With r²SCAN+rVV10, we obtain for K2PuBr4Cl2 (space group C2/m) an electron effective mass m* of 20.00 m0.
With r²SCAN+rVV10, we obtain for monoclinic LiPb2YTe4 (space group P2/m, No. 10) an electron effective mass m* of 0.59 m0.